Calculated properties

Compound & Space group & System & Theory & Result \\
\hline
trigonal InAuAgSn & P3m1 & in the unit cell of InAuPdSn & DFT-PBE & density of states within about 0.2 eV of the Fermi level 0.318 states/eV per atom; mean Fermi velocity 10.79 10⁵ m/s \\
WC-type MoC & - & - & DFT (r2SCAN) & density of states within about 0.2 eV of the Fermi level 0.186 states/eV per atom; mean Fermi velocity 5.897 10⁵ m/s \\
Li3In2 & R-3m & +4.5% shear strain between [1-100] and [0001] & DFT (LDA) & density of states within about 0.2 eV of the Fermi level 0.210 states/eV per atom \\
B11 ZrAg & - & at 12 gigapascals & DFT-PBEsol & density of states within about 0.2 eV of the Fermi level 0.519 states/eV per atom; mean Fermi velocity 5.339 10⁵ m/s; Drude plasma energy (mean over directions) 4.939 eV; Drude plasma energy (in the basal plane) 5.052 eV; Drude plasma energy (along c) 4.705 eV; resistivity times mean free path, ρλ (mean over directions) 11.80 10⁻¹⁶ Ω m² \\